Simulation summary

crystal	space group	functional	remark	ΔE$_{mix}$ vs. F-43m MnRhSb and F-43m MnRhBi [meV/atom]
Bi$_{3}$Rh$_{4}$Mn$_{4}$Sb	P-43m	AM05	doubtful: it includes the strain energy of another functional's geometry	1.347